[DFT (PBEsol)] BaCF in C2/m, No. 12, (010) facet, 10.8 Å film (remark: doubtful: the cell isn't fully relaxed): specific surface energy = 0.53 J m⁻²
[HSE06 hybrid DFT] Zr6VGa2 in P-62m, No. 189, (10-10) facet, 19.6 Å film (remark: doubtful: it includes the strain energy of another functional's geometry): specific surface energy = 1.78 J m⁻²
[PET-MAD-S 1.6 (machine-learned potential)] InGa4PAs4 in Imm2, (010) surface, 6.0 Å film: specific surface energy = 0.72 J m⁻²
[SevenNet-0 (machine-learned potential)] VPd2Cu in P4/mmm, No. 123, (110) facet, 9.6 Å film: specific surface energy = 1.50 J m⁻²
[HSE06 hybrid DFT] W in Pm-3n, (110) surface, 11.6 Å film (remark: doubtful: it includes the strain energy of another functional's geometry): specific surface energy = 4.08 J m⁻²; vs experiment: W (Im-3m): mean surface energy = 2.9 J/m²
[HSE06 hybrid DFT] BaAg2Bi2 in P4/nmm, (100) surface, 4.9 Å film (remark: doubtful: it includes the strain energy of another functional's geometry): specific surface energy = 0.50 J m⁻²
[EAM (force field)] ZrPdAg in P63/mmc, No. 194, (11-20) facet, 4.7 Å film: specific surface energy = 1.36 J m⁻²
[DFT (PBEsol)] BaNi2Ga2 in I4/mmm, No. 139, (100) facet, 8.3 Å film: specific surface energy = 0.94 J m⁻²
[r²SCAN+D3(BJ)-ATM] IrSbAs in P21/c, (010) surface, 9.5 Å film: specific surface energy = 1.51 J m⁻²
[HSE06 hybrid DFT] BaPd2Ge in P63/mmc, No. 194, (11-20) facet, 10.9 Å film (remark: doubtful: it includes the strain energy of another functional's geometry): specific surface energy = 0.81 J m⁻²
[HISS] Nb5Mn in P4/mmm, No. 123, (101) facet, 9.1 Å film (remark: doubtful: it includes the strain energy of another functional's geometry): specific surface energy = 2.90 J m⁻²
[SevenNet-0 (machine-learned potential)] CrMoAs2 in Pmc21, (010) surface, 18.7 Å film: specific surface energy = 1.88 J m⁻²
[HSE06 hybrid DFT] MgLaIr2Ge2 in P-3m1, No. 164, (10-10) facet, 15.0 Å film (remark: doubtful: it includes the strain energy of another functional's geometry): specific surface energy = 1.50 J m⁻²
[MACE-MPA-0 (machine-learned potential)] LaScRhSi2 in I-4m2, (100) surface, 4.2 Å film: specific surface energy = 1.13 J m⁻²
[r²SCAN+SOC] ordered Hf2.5Ti0.5Rh2 in P4/mmm, No. 123, (110) facet, 9.2 Å film (remark: doubtful: it includes the strain energy of another functional's geometry): specific surface energy = 1.69 J m⁻²
[HSE06 hybrid DFT] Ti2RuNiGe2 in Pmn21, No. 31, (100) facet, 11.4 Å film (remark: doubtful: it includes the strain energy of another functional's geometry): specific surface energy = 2.22 J m⁻²
[DFT (PBEsol)] Pb3SnSe3Te in P4mm, No. 99, (110) facet, 6.3 Å film: specific surface energy = 0.19 J m⁻²
[TM] La3PtTe2 in I4/mmm, No. 139, (100) facet, 8.9 Å film (remark: doubtful: it includes the strain energy of another functional's geometry): specific surface energy = 0.87 J m⁻²
[r2SCAN meta-GGA] Hf2Ta2CN3 in P-3m1, No. 164, (11-20) facet, 4.6 Å film: specific surface energy = 2.83 J m⁻²
[DFT (PBEsol)] BaMnP in P4/nmm, No. 129, (100) facet, 9.4 Å film: specific surface energy = 1.04 J m⁻²
[HISS] ordered Zr0.5Ti0.5MoC2 in C2/m, No. 12, (010) facet, 4.6 Å film (remark: doubtful: it includes the strain energy of another functional's geometry): specific surface energy = 3.35 J m⁻²
[SevenNet-l3i5 (machine-learned potential)] Nb4W3Mo2 in P-3m1, No. 164, (10-10) facet, 11.7 Å film: specific surface energy = 3.06 J m⁻²
[HSE06 hybrid DFT] Zr2O in P42/mnm, No. 136, (001) facet, 6.5 Å film (remark: doubtful: it includes the strain energy of another functional's geometry): specific surface energy = 1.84 J m⁻²
[vdW-DF3-opt2] Nb5Al3 in I4/mcm, No. 140, (101) facet, 4.5 Å film (remark: doubtful: it includes the strain energy of another functional's geometry): specific surface energy = 2.17 J m⁻²
[rMS-RPBEl] CaSn4Se6 in Cmm2, No. 35, (100) facet, 8.7 Å film (remark: doubtful: it includes the strain energy of another functional's geometry): specific surface energy = 0.12 J m⁻²
[r²SCAN+SOC] InPd4Sb3 in Imm2, (010) surface, 11.2 Å film (remark: doubtful: it includes the strain energy of another functional's geometry): specific surface energy = 1.07 J m⁻²
[BEEF-vdW] Sr3Cu2Ga7 in C2/m, No. 12, (100) facet, 4.6 Å film (remark: doubtful: it includes the strain energy of another functional's geometry): specific surface energy = 0.64 J m⁻²
[PET-OMat-S (machine-learned potential)] Cs2LiFeCl6 in Fm-3m, No. 225, (110) facet, 10.6 Å film (remark: not the ground state): specific surface energy = 0.12 J m⁻²
[MACE-MPA-0 (machine-learned potential)] Co2CuAl3 in P4/mmm, No. 123, (101) facet, 8.1 Å film: specific surface energy = 2.19 J m⁻²
[r2SCAN meta-GGA] RbKPt2O4 in Amm2, (010) surface, 9.5 Å film: specific surface energy = 0.19 J m⁻²
[HSE03] Co2Pt in Pnma, No. 62, (100) facet, 7.7 Å film (remark: doubtful: it includes the strain energy of another functional's geometry): specific surface energy = 1.98 J m⁻²
[PET-OMat-S (machine-learned potential)] Ti2InN in R-3m, No. 166, (11-20) facet, 9.2 Å film: specific surface energy = 1.71 J m⁻²